Relaxed structures from a DFT study of these cases:
- a Si dangling bond (backed by two C and one N) with added S near the interface of nitrided SiO2 on 4H-SiC(11-20)
- a Si dangling bond (backed by two C and one N) near the interface of nitrided SiO2 on 4H-SiC(11-20)

They can include metastable forms and reference structures, such as a clean host or a free molecule. Learned potentials proposed many of the starting structures, and made any amorphous part.

A periodic cell (C68H3N12O60SSi107, charge +1, net moment 2 μB), relaxed in r2SCAN:
251
Lattice="10.6618 0 0 0 10.0772 0 0.2082 1.0451 27.3764" pbc="T T T"
Si 2.658 0.155 0.613
C 2.754 2.099 0.572
Si 0.938 2.728 0.58
Si 8.022 0.404 0.724
Si 9.81 5.453 0.7
Si 6.21 7.823 0.711
C 6.308 9.695 0.705
Si 6.276 2.849 0.788
N 0.849 4.653 0.772
Si 4.617 5.291 0.784
Si 0.926 7.879 0.789
N 7.861 2.157 0.91
N 6.226 4.605 0.903
N 4.633 7.038 0.907
N 9.992 7.167 0.906
N 1.01 9.627 0.869
C 0.035 2.127 2.145
C 8.932 4.672 2.139
C 3.629 9.656 2.138
Si 0.072 0.241 2.195
Si 5.385 0.266 2.208
C 5.353 2.151 2.249
Si 3.586 2.737 2.21
Si 8.907 2.772 2.183
C 3.585 4.644 2.206
Si 1.861 5.315 2.244
Si 7.154 5.293 2.217
C 1.875 7.171 2.224
C 7.204 7.178 2.162
Si 3.66 7.76 2.214
Si 8.966 7.826 2.21
C 8.96 9.714 2.166
Si 2.724 0.22 3.723
Si 8.067 0.258 3.749
C 2.696 2.122 3.728
Si 0.924 2.75 3.726
C 0.925 4.648 3.71
Si 9.815 5.3 3.742
Si 6.297 7.807 3.747
C 6.287 9.698 3.735
C 8.064 2.161 3.755
Si 6.271 2.77 3.774
C 6.284 4.665 3.765
Si 4.498 5.282 3.774
C 4.516 7.178 3.77
C 9.829 7.196 3.757
Si 0.954 7.807 3.774
C 0.94 9.694 3.75
Si 0.06 0.248 5.298
Si 5.394 0.244 5.285
C 0.052 2.143 5.275
C 5.38 2.14 5.292
Si 3.6 2.753 5.286
Si 8.939 2.768 5.3
C 3.601 4.644 5.286
C 8.939 4.659 5.275
Si 1.829 5.282 5.287
Si 7.162 5.291 5.304
C 1.84 7.175 5.291
C 7.174 7.184 5.282
Si 3.62 7.803 5.302
Si 8.947 7.811 5.302
C 3.614 9.69 5.27
C 8.945 9.698 5.284
C 2.716 2.138 6.823
C 8.048 2.144 6.831
Si 0.94 2.761 6.826
Si 6.269 2.766 6.834
C 0.939 4.65 6.813
C 6.272 4.655 6.829
Si 4.495 5.282 6.835
Si 9.827 5.288 6.827
C 4.502 7.178 6.831
C 9.834 7.181 6.827
Si 0.948 7.803 6.834
Si 6.278 7.806 6.826
C 0.946 9.692 6.832
C 6.276 9.693 6.818
Si 2.722 10.321 6.826
Si 8.053 10.327 6.831
C 5.379 2.142 8.358
C 10.713 2.138 8.36
Si 3.603 2.763 8.374
Si 8.936 2.763 8.377
C 3.604 4.652 8.362
C 8.937 4.652 8.359
Si 1.829 5.283 8.364
Si 7.162 5.287 8.37
C 1.838 7.177 8.357
C 7.169 7.18 8.352
Si 3.613 7.804 8.374
Si 8.944 7.803 8.368
C 3.609 9.693 8.363
C 8.943 9.692 8.363
Si 5.386 10.325 8.36
Si 10.719 10.322 8.382
C 2.71 2.139 9.914
C 8.042 2.14 9.912
Si 0.931 2.757 9.91
Si 6.265 2.767 9.9
C 0.936 4.647 9.894
C 6.271 4.656 9.9
Si 4.496 5.285 9.904
Si 9.822 5.279 9.907
C 4.508 7.182 9.905
C 9.837 7.174 9.893
Si 0.953 7.798 9.9
Si 6.285 7.805 9.894
C 0.946 9.688 9.925
C 6.277 9.692 9.884
Si 2.721 10.32 9.917
Si 8.054 10.323 9.909
C 10.702 2.132 11.443
C 5.38 2.151 11.426
C 8.922 4.644 11.447
C 3.616 4.659 11.436
Si 1.831 5.271 11.434
Si 7.149 5.289 11.445
C 1.847 7.177 11.417
C 7.176 7.185 11.419
Si 8.963 7.803 11.433
C 8.939 9.694 11.445
Si 5.397 10.326 11.42
Si 8.918 2.749 11.469
Si 3.591 2.767 11.463
Si 3.628 7.802 11.454
C 3.61 9.699 11.458
Si 10.716 10.312 11.483
C 2.664 2.146 13.04
C 8.017 2.128 13.043
Si 0.889 2.724 13.016
Si 6.249 2.774 12.986
C 0.928 4.628 12.977
C 6.262 4.663 13.02
Si 4.478 5.292 13.002
Si 9.841 5.285 12.962
C 4.55 7.174 13.013
C 9.885 7.173 12.961
Si 0.992 7.79 12.978
Si 6.316 7.8 12.981
C 6.29 9.694 12.955
Si 2.703 10.339 13.011
Si 8.067 10.301 13.017
C 0.948 9.679 13.079
N 2.011 7.107 14.241
N 10.572 2.006 14.327
N 5.221 2.144 14.259
N 3.488 4.626 14.314
N 7.319 7.139 14.278
Si 1.878 5.372 14.416
Si 8.932 7.819 14.444
N 9.007 9.581 14.351
Si 5.344 10.457 14.376
Si 8.988 2.767 14.543
Si 3.639 2.874 14.473
C 8.993 4.669 14.543
Si 7.236 5.38 14.472
Si 3.588 7.821 14.479
C 3.647 9.686 14.486
Si 10.596 10.33 14.567
H 3.137 10.04 15.392
O 6.348 10.115 15.583
O 0.911 5.153 15.731
H 8.407 2.272 15.809
O 6.461 4.925 15.816
O 9.639 7.109 15.752
Si 9.971 5.497 15.915
O 4.195 7.302 15.893
O 3.135 2.513 15.996
O 0.441 9.89 16.08
O 4.149 4.667 17.127
Si 5.732 5.034 17.236
Si 6.387 10.001 17.164
Si 3.324 3.31 17.415
O 9.512 5.037 17.399
Si 4.628 7.577 17.422
O 5.129 9.1 17.617
O 7.772 9.322 17.58
Si 0.523 9.97 17.713
O 6.4 1.391 17.788
O 5.825 6.548 17.782
O 0.357 1.443 18.114
O 1.886 3.571 18.076
O 6.397 3.98 18.259
O 1.954 9.456 18.271
O 3.389 7.32 18.428
O 4.204 2.489 18.513
O 10.078 9.132 18.57
Si 5.813 2.547 18.721
Si 0.923 2.656 18.999
Si 9.846 5.014 18.977
Si 8.522 9.268 19.001
O 0.393 6.059 19.287
Si 2.732 8.494 19.32
O 10.312 3.54 19.449
O 7.873 8.011 19.786
O 8.592 5.474 19.908
O 8.26 10.573 19.94
O 3.959 9.25 20.05
O 6.284 2.302 20.234
O 1.793 2.134 20.257
O 1.76 7.912 20.483
Si 0.629 6.796 20.71
Si 8.405 6.852 20.759
Si 7.194 1.175 20.957
O 9.871 7.388 21.241
Si 4.563 9.734 21.457
O 6.145 10.107 21.458
Si 2.355 1.799 21.713
O 3.735 0.989 21.806
O 1.013 5.707 21.858
O 7.434 6.614 22.026
O 8.038 1.93 22.126
O 1.173 0.969 22.465
O 4.287 8.563 22.543
O 2.705 3.123 22.591
O 9.66 4.097 22.615
O 6.981 4.195 22.93
Si 8.307 3.254 23.02
Si 10.828 5.128 23.106
Si 6.811 5.772 23.271
O 5.282 6.289 23.565
Si 4.925 7.867 23.843
O 10.191 6.297 24.011
Si 2.359 3.355 24.144
O 1.241 4.51 24.143
O 6.37 8.527 24.075
Si 1.027 10.841 24.057
O 10.145 10.716 24.448
O 1.916 9.588 24.523
O 8.586 2.786 24.558
O 7.664 5.961 24.653
O 1.668 2.054 24.81
O 8.879 8.242 25.007
O 7.567 10.52 25.02
O 3.627 3.731 25.069
Si 9.061 6.644 25.084
O 3.994 8.201 25.15
Si 8.9 1.336 25.188
Si 7.43 8.932 25.189
Si 2.862 9.193 25.765
S 1.57 5.671 26.448
Si 4.066 3.948 26.606
O 9.455 6.144 26.597
O 6.941 8.397 26.633
O 3.414 10.504 26.615
O 9.177 1.325 26.779
O 5.62 3.458 26.829
O 4.163 5.594 26.843
O 1.894 8.429 26.822
H 5.979 11.084 27.189

A periodic cell (C68H3N12O60SSi107, net moment 1 μB), relaxed in r2SCAN:
251
Lattice="10.6618 0 0 0 10.0772 0 0.2082 1.0451 27.3764" pbc="T T T"
Si 2.63 0.177 0.595
C 2.734 2.15 0.559
Si 7.99 0.38 0.743
Si 0.966 2.913 0.676
Si 9.947 5.411 0.694
Si 6.209 7.822 0.71
C 6.281 9.691 0.723
Si 6.275 2.858 0.788
Si 4.597 5.295 0.785
Si 0.939 7.852 0.794
N 7.859 2.137 0.917
N 6.221 4.611 0.906
N 0.886 4.674 0.873
N 4.635 7.045 0.909
N 10.021 7.157 0.937
N 1.004 9.614 0.865
C 8.94 4.674 2.134
C 3.614 9.672 2.134
Si 0.076 0.246 2.182
Si 5.368 0.272 2.214
C 0.05 2.137 2.156
Si 3.593 2.758 2.207
Si 8.919 2.784 2.182
C 3.59 4.654 2.228
Si 1.83 5.296 2.222
Si 7.172 5.293 2.206
C 1.886 7.171 2.239
C 7.21 7.18 2.16
Si 3.655 7.766 2.214
Si 8.984 7.811 2.201
C 8.961 9.711 2.17
C 5.355 2.156 2.254
Si 2.719 0.229 3.718
Si 8.07 0.259 3.746
C 2.701 2.129 3.733
Si 0.928 2.766 3.742
Si 9.826 5.292 3.738
Si 6.303 7.808 3.74
C 6.287 9.7 3.739
C 8.068 2.161 3.758
Si 6.276 2.778 3.772
C 0.942 4.658 3.762
C 6.29 4.671 3.768
Si 4.501 5.286 3.771
C 4.523 7.186 3.774
C 9.835 7.193 3.767
Si 0.962 7.805 3.77
C 0.938 9.698 3.753
Si 0.062 0.249 5.294
Si 5.396 0.248 5.282
C 0.054 2.144 5.288
C 5.386 2.144 5.297
Si 3.605 2.761 5.283
Si 8.942 2.772 5.299
C 3.609 4.651 5.299
C 8.943 4.66 5.284
Si 1.831 5.284 5.298
Si 7.168 5.293 5.3
C 1.846 7.181 5.301
C 7.179 7.187 5.286
Si 3.624 7.807 5.299
Si 8.953 7.809 5.299
C 3.616 9.696 5.272
C 8.947 9.699 5.289
C 2.72 2.142 6.828
C 8.051 2.146 6.837
Si 0.944 2.767 6.829
Si 6.274 2.77 6.833
C 0.945 4.655 6.835
C 6.278 4.659 6.836
Si 4.5 5.286 6.835
Si 9.834 5.289 6.828
C 4.507 7.182 6.837
C 9.839 7.183 6.834
Si 0.954 7.806 6.834
Si 6.284 7.808 6.823
C 0.949 9.695 6.837
C 6.279 9.696 6.822
Si 2.725 10.326 6.823
Si 8.057 10.329 6.829
C 5.384 2.145 8.364
C 10.717 2.141 8.368
Si 3.608 2.767 8.373
Si 8.94 2.766 8.377
C 3.61 4.656 8.37
C 8.942 4.655 8.368
Si 1.833 5.286 8.37
Si 7.168 5.29 8.37
C 1.843 7.181 8.365
C 7.174 7.183 8.356
Si 3.618 7.807 8.373
Si 8.95 7.806 8.367
C 3.613 9.697 8.367
C 8.947 9.695 8.368
Si 5.39 10.328 8.358
Si 10.723 10.325 8.38
C 2.715 2.142 9.919
C 8.046 2.143 9.918
Si 0.935 2.761 9.912
Si 6.269 2.77 9.899
C 0.941 4.65 9.906
C 6.276 4.659 9.906
Si 4.502 5.288 9.905
Si 9.827 5.282 9.909
C 4.513 7.185 9.911
C 9.842 7.177 9.899
Si 0.959 7.801 9.901
Si 6.29 7.808 9.893
C 0.95 9.691 9.93
C 6.281 9.696 9.887
Si 2.726 10.323 9.916
Si 8.059 10.325 9.908
C 10.707 2.135 11.449
C 5.385 2.154 11.43
C 3.622 4.663 11.442
Si 1.836 5.273 11.438
Si 7.154 5.292 11.446
C 1.852 7.18 11.423
C 7.181 7.188 11.423
Si 8.968 7.805 11.434
C 8.943 9.697 11.45
Si 5.402 10.329 11.419
Si 3.595 2.771 11.462
Si 8.923 2.752 11.471
C 8.927 4.646 11.454
Si 3.634 7.805 11.455
C 3.614 9.702 11.461
Si 10.72 10.314 11.483
C 2.668 2.149 13.042
C 8.022 2.131 13.049
Si 0.893 2.726 13.018
Si 6.253 2.776 12.988
C 0.933 4.63 12.984
C 6.268 4.666 13.024
Si 4.483 5.295 13.004
Si 9.846 5.288 12.966
C 4.556 7.177 13.019
C 9.891 7.176 12.967
Si 0.998 7.793 12.98
Si 6.322 7.802 12.982
C 6.295 9.697 12.956
Si 2.708 10.341 13.011
Si 8.072 10.303 13.018
C 0.953 9.682 13.083
N 2.016 7.11 14.246
N 10.578 2.008 14.332
N 5.226 2.146 14.264
N 3.493 4.63 14.318
N 7.324 7.142 14.283
Si 1.883 5.375 14.419
Si 8.938 7.821 14.446
N 9.012 9.584 14.356
Si 5.348 10.459 14.375
Si 8.994 2.769 14.546
Si 3.643 2.877 14.471
Si 7.242 5.383 14.474
Si 3.593 7.824 14.482
C 3.651 9.69 14.488
C 8.999 4.672 14.552
Si 10.602 10.332 14.568
H 3.142 10.044 15.394
O 6.35 10.11 15.581
O 0.917 5.159 15.737
H 8.414 2.274 15.814
O 6.466 4.928 15.819
O 9.643 7.113 15.758
Si 9.977 5.501 15.924
O 4.194 7.311 15.902
O 3.136 2.518 15.994
O 0.451 9.889 16.08
O 4.152 4.674 17.127
Si 5.736 5.039 17.238
Si 6.394 10.005 17.162
Si 3.327 3.316 17.411
O 9.527 5.048 17.413
Si 4.634 7.584 17.43
O 5.137 9.107 17.624
O 7.777 9.326 17.577
Si 0.532 9.969 17.714
O 6.407 1.402 17.772
O 5.832 6.553 17.782
O 0.376 1.443 18.109
O 1.889 3.579 18.071
O 6.397 3.984 18.261
O 1.956 9.442 18.275
O 3.404 7.323 18.444
O 4.207 2.489 18.502
O 10.082 9.136 18.565
Si 5.815 2.547 18.715
Si 0.938 2.655 19
Si 9.862 5.014 18.994
Si 8.527 9.268 19
O 0.415 6.047 19.311
Si 2.738 8.493 19.337
O 10.321 3.531 19.45
O 7.888 8.004 19.776
O 8.61 5.475 19.924
O 8.26 10.573 19.932
O 3.956 9.272 20.054
O 1.823 2.131 20.242
O 6.277 2.292 20.225
O 1.776 7.899 20.499
Si 0.644 6.783 20.74
Si 8.42 6.859 20.77
Si 7.198 1.178 20.956
O 9.886 7.398 21.241
Si 4.568 9.74 21.468
O 6.155 10.103 21.456
Si 2.379 1.818 21.71
O 3.763 1.01 21.815
O 1.013 5.693 21.886
O 7.44 6.642 22.027
O 8.048 1.954 22.097
O 1.199 0.962 22.437
O 2.725 3.172 22.542
O 4.28 8.556 22.531
O 9.68 4.08 22.672
O 6.988 4.226 22.89
Si 8.294 3.267 23.024
Si 0.189 5.119 23.162
Si 6.823 5.794 23.278
O 5.279 6.279 23.552
Si 4.903 7.853 23.842
O 10.214 6.307 24.025
Si 1.059 10.843 24.038
Si 2.427 3.376 24.12
O 6.35 8.499 24.065
O 1.276 4.497 24.179
O 10.17 10.827 24.429
O 1.856 9.539 24.529
O 8.464 2.774 24.559
O 7.69 5.972 24.646
O 1.852 1.998 24.721
O 8.873 8.268 24.94
O 7.549 10.508 24.902
O 3.668 3.779 25.058
Si 9.085 6.674 25.1
O 3.97 8.198 25.132
Si 8.861 1.33 25.162
Si 7.422 8.933 25.158
Si 2.821 9.158 25.77
S 10.617 3.524 26.431
Si 4.062 4.008 26.608
O 9.462 6.274 26.613
O 6.95 8.435 26.619
O 3.374 10.479 26.613
O 9.061 1.199 26.761
O 5.609 3.48 26.836
O 4.127 5.634 26.848
O 1.878 8.361 26.817
H 5.962 11.083 27.201

A periodic cell (C68H3N12O60SSi107, charge +1), relaxed in r2SCAN:
251
Lattice="10.6618 0 0 0 10.0772 0 0.2082 1.0451 27.3764" pbc="T T T"
Si 2.641 0.176 0.583
C 2.748 2.153 0.552
Si 8 0.362 0.732
Si 0.993 2.935 0.659
Si 9.957 5.418 0.681
Si 6.213 7.822 0.698
C 6.286 9.693 0.716
Si 6.283 2.872 0.767
Si 4.604 5.302 0.773
Si 0.951 7.853 0.785
N 7.881 2.141 0.902
N 6.231 4.617 0.896
N 0.901 4.686 0.869
N 4.641 7.048 0.906
N 10.032 7.16 0.931
N 1.015 9.616 0.858
C 0.056 2.137 2.148
C 8.952 4.679 2.126
C 3.623 9.676 2.126
Si 0.085 0.245 2.168
Si 5.378 0.271 2.207
C 5.375 2.157 2.244
Si 3.608 2.765 2.194
Si 8.937 2.796 2.174
C 3.603 4.658 2.221
Si 1.845 5.305 2.216
Si 7.182 5.298 2.197
C 1.897 7.177 2.235
C 7.22 7.183 2.15
Si 3.665 7.77 2.207
Si 8.993 7.81 2.192
C 8.971 9.711 2.164
Si 2.732 0.231 3.708
Si 8.079 0.258 3.737
C 2.719 2.132 3.723
C 8.078 2.162 3.746
Si 0.955 2.78 3.737
Si 9.838 5.297 3.731
Si 6.313 7.809 3.732
C 0.95 9.702 3.746
C 6.297 9.702 3.731
Si 6.289 2.784 3.763
C 0.955 4.664 3.756
C 6.302 4.675 3.76
Si 4.512 5.29 3.763
C 4.533 7.19 3.767
C 9.845 7.196 3.761
Si 0.973 7.808 3.762
Si 0.072 0.252 5.284
Si 5.407 0.25 5.273
C 0.066 2.145 5.272
C 5.398 2.147 5.288
Si 3.618 2.768 5.277
Si 8.954 2.78 5.291
C 3.62 4.656 5.292
C 8.955 4.664 5.277
Si 1.843 5.291 5.294
Si 7.178 5.298 5.293
C 1.856 7.186 5.296
C 7.189 7.19 5.278
Si 3.635 7.81 5.292
Si 8.963 7.812 5.293
C 3.625 9.699 5.264
C 8.956 9.702 5.281
C 2.731 2.145 6.819
C 8.062 2.149 6.827
Si 0.957 2.775 6.826
Si 6.282 2.776 6.826
C 0.955 4.659 6.828
C 6.289 4.663 6.829
Si 4.509 5.291 6.83
Si 9.841 5.295 6.825
C 4.516 7.186 6.832
C 9.848 7.187 6.829
Si 0.964 7.81 6.827
Si 6.293 7.812 6.816
C 0.959 9.699 6.83
C 6.288 9.7 6.815
Si 2.736 10.329 6.814
Si 8.067 10.332 6.822
C 0.063 2.144 8.357
C 5.393 2.149 8.356
Si 3.614 2.773 8.37
Si 8.946 2.773 8.374
C 3.618 4.66 8.364
C 8.951 4.659 8.362
Si 1.84 5.292 8.369
Si 7.173 5.296 8.367
C 1.85 7.185 8.36
C 7.182 7.187 8.351
Si 3.628 7.811 8.369
Si 8.959 7.811 8.363
C 3.62 9.701 8.361
C 8.954 9.699 8.362
Si 0.07 10.329 8.374
Si 5.4 10.332 8.353
C 2.722 2.146 9.913
C 8.053 2.147 9.912
Si 0.941 2.767 9.912
Si 6.274 2.776 9.898
C 0.948 4.654 9.9
C 6.284 4.664 9.901
Si 4.506 5.294 9.905
Si 9.83 5.288 9.91
C 4.52 7.189 9.908
C 9.849 7.182 9.895
Si 0.967 7.807 9.899
Si 6.298 7.813 9.892
C 0.956 9.696 9.925
C 6.288 9.7 9.882
Si 2.734 10.328 9.913
Si 8.067 10.331 9.905
C 10.712 2.14 11.443
C 5.39 2.159 11.425
C 3.626 4.667 11.437
Si 1.839 5.28 11.44
Si 7.157 5.298 11.447
C 1.857 7.185 11.42
C 7.186 7.193 11.42
Si 8.974 7.811 11.435
C 8.948 9.703 11.445
Si 5.409 10.334 11.419
Si 3.599 2.776 11.464
Si 8.926 2.758 11.472
C 8.933 4.652 11.451
Si 3.64 7.81 11.456
C 3.619 9.707 11.458
Si 10.727 10.32 11.482
C 8.027 2.137 13.045
C 2.674 2.155 13.039
Si 0.897 2.732 13.021
Si 6.257 2.782 12.989
C 0.938 4.635 12.981
C 6.273 4.671 13.021
Si 4.488 5.301 13.006
Si 9.849 5.294 12.971
C 4.56 7.183 13.018
C 9.895 7.181 12.964
Si 1.002 7.799 12.981
Si 6.327 7.808 12.984
C 6.3 9.703 12.954
Si 2.713 10.347 13.011
Si 8.077 10.309 13.019
C 0.957 9.688 13.079
N 2.02 7.116 14.242
N 10.581 2.013 14.328
N 5.23 2.15 14.26
N 3.496 4.634 14.313
N 7.33 7.147 14.28
Si 1.887 5.382 14.422
Si 8.941 7.827 14.449
N 9.017 9.589 14.351
Si 5.354 10.463 14.379
Si 8.997 2.775 14.549
Si 3.648 2.881 14.477
Si 7.245 5.387 14.478
Si 3.596 7.83 14.489
C 3.655 9.696 14.486
C 9.003 4.678 14.553
Si 10.607 10.336 14.573
H 3.148 10.051 15.394
O 6.354 10.108 15.582
O 0.922 5.163 15.735
H 8.414 2.276 15.812
O 6.461 4.929 15.813
O 9.649 7.118 15.755
Si 9.982 5.507 15.931
O 4.189 7.315 15.906
O 3.138 2.522 15.993
O 0.454 9.885 16.076
O 4.152 4.676 17.123
Si 5.736 5.041 17.238
Si 6.393 10.005 17.167
Si 3.327 3.318 17.416
O 9.535 5.054 17.416
Si 4.635 7.586 17.437
O 5.13 9.112 17.622
O 7.77 9.317 17.584
Si 0.533 9.958 17.715
O 6.409 1.405 17.767
O 5.839 6.557 17.773
O 0.387 1.434 18.104
O 1.888 3.576 18.072
O 6.401 3.986 18.256
O 1.951 9.418 18.271
O 4.211 2.492 18.502
O 3.415 7.316 18.459
O 10.078 9.13 18.563
Si 5.819 2.549 18.714
Si 0.936 2.648 18.999
Si 9.863 5.003 19
Si 8.525 9.262 19.005
O 0.426 6.019 19.333
Si 2.734 8.484 19.345
O 10.31 3.514 19.442
O 7.896 7.999 19.788
O 8.607 5.466 19.922
O 8.257 10.569 19.935
O 3.937 9.289 20.058
O 1.818 2.131 20.247
O 6.282 2.296 20.224
O 1.779 7.882 20.51
Si 0.653 6.761 20.759
Si 8.424 6.846 20.775
Si 7.193 1.175 20.956
O 9.892 7.37 21.256
Si 4.556 9.752 21.47
O 6.144 10.107 21.456
Si 2.365 1.818 21.716
O 3.757 1.024 21.831
O 1.029 5.68 21.918
O 7.44 6.626 22.03
O 8.042 1.946 22.105
O 1.19 0.955 22.444
O 4.267 8.562 22.53
O 2.678 3.174 22.565
O 9.661 4.087 22.666
O 6.973 4.213 22.911
Si 8.285 3.261 23.023
Si 10.833 5.112 23.172
Si 6.815 5.786 23.279
O 5.271 6.273 23.548
Si 4.898 7.848 23.828
O 10.207 6.312 24.026
O 6.35 8.489 24.046
Si 1.048 10.825 24.039
Si 2.387 3.359 24.142
O 1.21 4.459 24.236
O 10.158 10.792 24.428
O 1.859 9.529 24.527
O 8.483 2.768 24.561
O 7.68 5.972 24.653
O 1.815 1.984 24.753
O 8.867 8.272 24.942
O 7.527 10.507 24.894
Si 8.851 1.311 25.144
O 3.641 3.775 25.059
Si 9.076 6.678 25.094
O 3.981 8.194 25.133
Si 7.411 8.929 25.142
Si 2.831 9.154 25.761
S 10.564 3.504 26.506
Si 4.067 4.014 26.593
O 9.467 6.275 26.607
O 6.941 8.434 26.608
O 3.384 10.477 26.608
O 9.052 1.173 26.748
O 5.615 3.484 26.824
O 4.134 5.637 26.84
O 1.893 8.358 26.817
H 5.972 11.087 27.192
